HISS predicts that fluorine on the nitrogen site near the Al<sub>2</sub>O<sub>3</sub>/GaN(0001) interface (Al<sub>2</sub>O<sub>3</sub>/GaN interface 1, gallium-polar (0001) orientation of the GaN, 4.7 Å into the GaN) (remark: one site in one model; the same calculation in HSE06 missed its lab check) has a Fermi level position above the GaN VBM where the stable charge state changes between +2 and 0 of 3.08 eV. HISS gives a Ga vacancy near the interface of SiO2 on GaN(1-100) (3.4 Å into the GaN from interface 2, at a site bonded to 4 N) (remark: one site in one model; the defect moves or rebonds away from this site; the same calculation in HSE06 missed its lab check) a Fermi level position above the GaN VBM where the stable charge state changes between +3 and +2 of 1.38 eV and a Fermi level position above the GaN VBM where the stable charge state changes between +2 and 0 of 0.99 eV. HISS predicts that an N vacancy with 2 F atoms added near the interface between Si<sub>3</sub>N<sub>4</sub> and the polar faces of GaN (1.4 Å inside the a-Si<sub>3</sub>N<sub>4</sub> layer, measured from interface 2 with the N-face (000-1) of GaN) (remark: one site in one model; the same calculation in HSE06 missed its lab check) has a Fermi level position above the GaN VBM where the stable charge state changes between +2 and +1 of 1.19 eV and a Fermi level position above the GaN VBM where the stable charge state changes between +1 and -1 of 2.46 eV. HISS predicts that interstitial H near the interface of pseudomorphic Al0.5Ga0.5N on GaN(0001) (6.3 Å into the Al0.5Ga0.5N from interface 1, the Ga face, (0001), of GaN against Al0.5Ga0.5N, bonded to 1 Ga + 1 N at charge +1, bonded to 2 Al + 1 Ga at charge -1) (remark: one site in one model; a metastable level in HSE06; the H stays a proton, with its electrons on the stack's own atoms; its depth differs with its charge; the same calculation in HSE06 missed its lab check) has a Fermi level position above the GaN VBM where the stable charge state changes between 0 and -1 of 2.38 eV. TASK predicts that a Ga vacancy near the interface of Al2SiO5 on GaN(0001) (4.1 Å into the GaN from interface 2, the N face, (000-1), of GaN against Al2SiO5, at a site bonded to 4 N) (remark: one site in one model; a metastable level in HSE06; the same calculation in HSE06 missed its lab check) has a Fermi level position above the GaN VBM where the stable charge state changes between +1 and 0 of 0.43 eV. DFT-r2SCAN gives a near-interface O interstitial at HfO<sub>2</sub> on GaN(0001) (3.5 Å into amorphous HfO<sub>2</sub> from interface 1 (Ga face, (0001), of GaN against HfO<sub>2</sub>), bonded to 3 Hf + 1 O at charge 0 and to 4 Hf at charge -2) (remark: one site in one model; includes a wider rearrangement of the stack; not converged with the cell's size; the same calculation in HSE06 missed its lab check) a Fermi level position above the GaN VBM where the stable charge state changes between 0 and -2 of 0.16 eV. DFT-HSE06 predicts that an Al vacancy near the interface of pseudomorphic Al0.25Ga0.75N on GaN(0001) (1.0 Å into the Al0.25Ga0.75N from interface 2, the N face, (000-1), of GaN against Al0.25Ga0.75N, at a site bonded to 4 N) (remark: one site in one model; the defect moves or rebonds away from this site; this method missed its lab check) has a Fermi level position above the GaN VBM where the stable charge state changes between +4 and +3 of 0.03 eV, a depth of the (+4/+3) level below the GaN conduction band minimum of 3.18 eV, a Fermi level position above the Al<sub>0.25</sub>Ga<sub>0.75</sub>N VBM where the stable charge state changes between +4 and +3 of 0.25 eV, a depth of the (+4/+3) level below the Al<sub>0.25</sub>Ga<sub>0.75</sub>N conduction band minimum of 3.46 eV, a Fermi level position above the GaN VBM where the stable charge state changes between +3 and 0 of 0.85 eV and a depth of the (+3/0) level below the GaN conduction band minimum of 2.36 eV.